Computed values

Formula & Symmetry & Case & Functional & Result \\
\hline
tetragonal CsMo14Bi4 & P4/mmm & - & r2SCAN meta-GGA & density 9.51 g/cm³; cohesive energy 4.60 eV/atom; states at Fermi level 0.732 per eV per atom \\
ZnIn2SiAs4 & I-4 & neutral Zn vacancy, Zn-rich & r2SCAN meta-GGA & formation energy 2.54 eV \\
orthorhombic Ti2BiSb3 & Fmm2 & - & r2SCAN meta-GGA & net magnetic moment 0.00 μB per atom \\
Ni3GaSi5 & Imm2 & (021) surface, no spin & r2SCAN meta-GGA & surface energy 1.51 J/m² \\